Calculated properties

With PBEsol on r2SCAN geometries, we obtain for Re migration by the interstitial mechanism in WN (Pm-3m) (remark: not checked against measurements) a migration barrier (in all three dimensions) of 5.39 eV, a solution energy at the highest saddle (against bulk Re) of 6.56 eV, an energy of the true interstitial above the lowest form, where it takes a host atom's site of 0.27 eV and a migration barrier as a true interstitial, never resting on a host atom's site of 9.58 eV.

Calculations on Nb migration by the interstitial mechanism in MoN (Pnma) (axes b < c < a) with optB86b-vdW on r2SCAN geometries (remark: not checked against measurements; the perfect host can distort, which makes this less sure) yield a migration barrier (along [010]) of 2.58 eV, a migration barrier (in all three dimensions) of 2.67 eV, a solution energy at the highest saddle (against bulk Nb) of 9.45 eV, an energy of the true interstitial above the lowest form, where it takes a host atom's site of 1.62 eV and a migration barrier as a true interstitial, never resting on a host atom's site of 1.85 eV.